Computed values

ordered Ga<sub>0.125</sub>Al<sub>0.875</sub>N in #8, Se-on-N substitution, an ordered alloy, on the 4b site with 3 Al + 1 Ga neighbours at a mean 1.90 Å, with the pure elements as reservoirs; r2SCAN with HSE06 band edges (remark: a lower state may be missing; not converged with the cell's size; not checked against measurements); defect formation energy at mid-gap 3.65 eV; most stable charge state with the Fermi level at midgap 1 e
GaEt3 adsorbed on fluorinated bixbyite In2O3(111), with 3.4 bridging F per nm², coverage 0.56 per nm², intact; r2SCAN+rVV10 (remark: at best metastable, as a reacted form is lower in r2SCAN+rVV10); shortest Ga(adsorbate)-O(surface) bond length 2.05 Å; largest change in Ga-C bond length on adsorption 0.159 Å
pristine Al(111), surface Al atom (bonded to 7 Al, and to F of the adsorbate; 0.1 Å above the adsorbate-free surface's top heavy atom) beside reacted ClF3 (split into Cl (on Al) and 3 × F (on Al)), coverage 0.91 per nm²; RPBE ΔSCF on r2SCAN+rVV10 geometries (remark: its lab check passed, but had no case like this; other products may be lower); Al 2p3/2 BE (vs. E<sub>F</sub>, one-point calibration to experiment) 73.38 eV; binding energy offset of the aluminum 2p3/2 photoemission peak from the substrate's own peak 0.73 eV
a-HfAl<sub>2</sub>O<sub>5</sub>, reaction Al-O + H2 → Al-H + H-O of one molecule with one Al-O bond, at one 1.8 Å bond picked for a low transition state, with the attacked Al bonded to 4 O, and the leaving O to 3 Al at angles of 120° and 131° to the bond, at the transition state; r2SCAN+rVV10 (remark: a learned potential made the glass; other bonds change too); distance between the attacked Al and the leaving O 3.10 Å; distance of the molecule's attacking hydrogen atom from the attacked aluminum atom 1.77 Å; interatomic distance between the reacting molecule's attacking H and the migrating H 0.87 Å; O(leaving)–H(transferred) distance 1.39 Å
Al2SbAs in P-4m2, interstitial O, an ordered alloy, with the pure elements as reservoirs; r2SCAN+rVV10 with HSE06 band edges (remark: a lower state may be missing; not checked against measurements); defect formation energy at mid-gap -2.58 eV; most stable charge state with the Fermi level at midgap -1 e
hydroxylated monoclinic ZrO2(-111), with 4.5 bridging OH per nm², ordered monolayer of the silanetriol C6H8O3Si (O-H* + R-Si(OH)3 → O-Si(OH)2R* + H2O, R = phenyl); BEEF-vdW on rev-vdW-DF2 geometries (remark: this kind of calculation missed its lab check; the silanes aren't cross-linked; at one density or more, includes a rearrangement of the surface; at one density or more, protons moved, so the layer isn't quite the equation's product); grafting density that minimizes the energy per molecule (candidates 2.25 and 4.51) 2.25 molecules/nm²
HF adsorbate on the Si-terminated (011) surface of IrSi (axis setting b < a < c) precovered with 5.1 F atoms per nm², 1.57 nm² cell; rev-vdW-DF2; d(F–H) in the adsorbate 0.95 Å
In-Ga-Zn oxide (amorphous, 1:3:6 metal atomic ratio), O atom (bonded to 4 Zn; to 5 Zn without the defect; 1.67 Å from the defect) at an O vacancy (charge +2; the missing O was bonded to 1 In and 3 Zn; nearest metals Zn at 2.0 Å, Zn at 2.0 Å, In at 2.4 Å, Zn at 2.5 Å and Zn at 2.9 Å); DFT-r2SCAN (remark: not checked against measurements; a learned potential made the glass; without the cell's charged background, about 0.2 eV higher per unit of positive charge; with the core hole its sign may differ); O 1s binding energy shift in the initial-state approximation, relative to the O mean in the pristine film 0.09 eV; initial-state contribution to the O 1s binding energy shift, referenced to the same atom with no defect present 0.25 eV
solid Cr(C10H9)2 (C10H9 has SMILES Cc1ccc2cccc[c-]12), molecular crystal, space group P21/c, 4 formula units per primitive cell; rev-vdW-DF2; average chromium–carbon bond length 2.162 Å; min. intermol. C-H dist. 2.61 Å; minimum intermolecular H–H distance 2.15 Å; minimum intermolecular C–C distance 3.54 Å; min. intermol. Cr-C dist. 4.29 Å
Sc-terminated ScSi(010) slab with one Mg atom substituted for Sc in its uppermost atomic plane, axes c < a < b; BEEF-vdW on rescaled rev-vdW-DF2 geometries (remark: the same calculation in rev-vdW-DF2 missed its lab check on pure metals; reference state: run without spin, though it may be magnetic); seg. energy (ref. like site at depth 4.8 Å, negative favors this site) -0.49 eV
bilayer of GaSe-type GaInS2 (S-In-Ga-S from the bottom) on PtSe2 in AbC CbbC stacking, sites lettered from the bottom, anions in capitals, strained to a common lattice; rev-vdW-DF2 (remark: not checked against measurements); Δφ (electrostatic potential in vacuum, above minus below) 326.9 mV
adsorbate-free RuAl(110), ordered monolayer of the carboxylic acid C7H6O2 (R-COOH → RCOO* + ½ H2, R = phenyl), 3.19 molecules per nm², 2 per cell; rev-vdW-DF2 (remark: r2SCAN+rVV10's magnetism here may be an artefact; a carboxylate has bent over, and binds through its carbon too; a ring has leant over, and binds through its carbons); mean number of surface anchoring bonds 6 per molecule; mean bonding distance between oxygen in the molecule and aluminum in the surface 1.96 Å; mean bonding distance between carbon in the molecule and ruthenium in the surface 2.30 Å; mean bonding distance between oxygen in the molecule and ruthenium in the surface 2.21 Å
anatase-phase TiO<sub>2</sub>, (112) film at 0% biaxial strain, space group I41/amd, the ideal anatase cell's axes a ≤ b; DFT-PBEsol (remark: the same calculation in r2SCAN+rVV10 missed its lab check; r2SCAN+rVV10 missed a lab check of how strain shifts anatase's soft mode); fraction of the a-axis ionic permittivity due to the soft mode 0.82; fractional soft-mode contribution to ε<sub>ion</sub> along b 0.82
gaseous Sn(Me-amd)2, name: bis(N,N'-dimethylacetamidinato)tin; G0W0@ωB97X-D3(BJ)//ωB97X-D3(BJ) (remark: not checked against measurements); electron binding energy of occupied level 20, numbered downward from the highest with degenerate levels taken together 23.5 eV; electron binding energy of occupied level 21, numbered downward from the highest with degenerate levels taken together 26.1 eV; electron binding energy of occupied level 22, numbered downward from the highest with degenerate levels taken together 28.7 eV
bare WC(0001), ending in W, ordered monolayer of the phosphonic acid C8H19O3P (R-PO(OH)2 → RPO3H* + ½ H2, R = octyl), 3.9 molecules per nm², 2 per cell; rev-vdW-DF2; tail gauche bond count 0 per cell; mean number of surface anchoring bonds 3 per molecule; mean bonding distance between oxygen in the molecule and tungsten in the surface 2.26 Å
B1 magnesium oxide, Ga–H complex (Ga<sub>Mg</sub>–H<sub>i</sub>), charge 0, atom: O with 1 Ga at 1.93 Å and 5 Mg at 2.14 to 2.20 Å, 1.9 Å from the defect; r2SCAN ΔSCF (remark: such values missed their lab check); O 1s binding energy shift with respect to the pristine bulk 0.70 eV; initial-state contribution to the O 1s core-level shift relative to the perfect crystal 0.98 eV; screening contribution to the O 1s binding-energy shift with respect to the pristine crystal -0.28 eV